We ran r2SCAN + spin-orbit coupling on Ca4Bi2O in I4/mmm (remark: The undoped crystal's own electrons and holes change the coefficient by 10 μV/K or more up to 10¹⁸ per cm³ at 900 K, and the second set's often at heavier doping and lower temperature too. Those values hang on the gap, and on giving electrons and holes the same relaxation time. r2SCAN usually makes a gap too narrow. HSE06 gives these bands a gap of 0.87 eV) and found that its intrinsic carrier concentration ni at T = 300 K is 1.6e+13 per cm³, its intrinsic carrier concentration ni at T = 600 K is 2.9e+16 per cm³ and its intrinsic carrier concentration ni at T = 900 K is 5.1e+17 per cm³.
When LiYP4O12 in C2/c is calculated with DFT-r2SCAN, the highest phonon frequency ω_max is 1346 cm⁻¹, the highest Γ-point LO phonon wavenumber is 1337 cm⁻¹, the centroid of the phonon DOS is 532 cm⁻¹, the first-moment Debye temperature is 1020 K, the widest phononic band gap is 107 cm⁻¹ and the vibrational zero-point energy is 98.9 meV atom⁻¹.
When MnV3O8 in Cm (at 300 K) is calculated with r2SCAN+U, the lattice thermal conductivity (κl) along [100] is 4.4 W/(m K), the κ_lat (b axis) is 5.8 W/(m K) and the κph ∥ c is 3.4 W/(m K).
When electrons in Cd2OSe in I-42d is calculated with r2SCAN + spin-orbit coupling (remark: The undoped crystal's own electrons and holes change the coefficient by 10 μV/K or more up to 10¹⁸ per cm³ at 600 K and up to 10¹⁹ at 900 K, and the second set's often at heavier doping and lower temperature too. Those values hang on the gap, and on giving electrons and holes the same relaxation time. r2SCAN usually makes a gap too narrow. HSE06 gives these bands a gap of 0.81 eV), the maximum PF/τ at 300 K is 0.95 ×10¹⁰ W/(m K² s), the maximum PF/τ at 600 K is 2.7 ×10¹⁰ W/(m K² s) and the maximum PF/τ at 900 K is 5.1 ×10¹⁰ W/(m K² s).
We ran r2SCAN+rVV10 on TiMo2Se4S2 in P3m1 (remark: has imaginary modes; without LO-TO splitting) and found that its highest optical phonon frequency at Γ is 406 cm⁻¹.
We ran r2SCAN+U on MnPO4 in C2/c and found that its Mn a-axis RMS displacement at 298 K is 0.079 angstrom, its RMS atomic displacement (Mn, b axis, 298 K) is 0.064 angstrom, its rms displacement of Mn along c at 298 K is 0.072 angstrom, its P a-axis RMS displacement at 298 K is 0.061 angstrom, its RMS atomic displacement (P, b axis, 298 K) is 0.057 angstrom and its rms displacement of P along c at 298 K is 0.070 angstrom.
When Rb5TlCl6 in C2/m is calculated with r2SCAN+rVV10, the constant-volume specific heat (Cv, 298 K) is 0.347 J/g·K.
When Cu3PSe3S in Cm (at 300 K) is calculated with DFT-r2SCAN, the cubic anharmonic force as a percentage of the harmonic force at classical thermal displacements is 23, the 100 × τ_4ph⁻¹/τ_total⁻¹ for heat-carrying modes is 12 and the off-diagonal contribution to lattice thermal conductivity in percent is 4.
When Sr3EuRhO6 in R-3c (at 300 K) is calculated with DFT-r2SCAN, the lattice thermal conductivity (κl) along [100] is 3.6 W/(m K), the κ_lat (b axis) is 3.6 W/(m K) and the κph ∥ c is 6.0 W/(m K).
When Zn2Ni3O8 in C2/m (at 300 K) is calculated with r2SCAN+U, the cutoff frequency for 50% of the phonon heat transport is 69 cm⁻¹ and the cutoff frequency for 90% of the phonon heat transport is 221 cm⁻¹.
We ran r2SCAN+U on NiPdO3 in R-3 (at 600 K) and found that its lattice heat conductivity is 11 W/(m K), its phonon thermal conductivity of the isotopically pure crystal is 11 W/(m K), its lattice thermal conductivity including grain-boundary scattering (100 nm grains) is 7.3 W/(m K), its lattice thermal diffusivity is 3.0 mm²/s, its isochoric heat capacity Cv is 3.70 MJ/(m³ K) and its heat-capacity-weighted phonon–phonon linewidth in per cent of frequency is 1.8.
We ran DFT-HSE06 on holes in rock-salt PrN in Fm-3m and found that its Seebeck coefficient (1e+18 cm⁻³ doping, 900 K) is -39 μV K⁻¹, its Seebeck coefficient (1e+19 cm⁻³ doping, 900 K) is 328 μV K⁻¹, its Seebeck coefficient (1e+20 cm⁻³ doping, 900 K) is 356 μV K⁻¹ and its Seebeck coefficient (1e+21 cm⁻³ doping, 900 K) is 183 μV K⁻¹.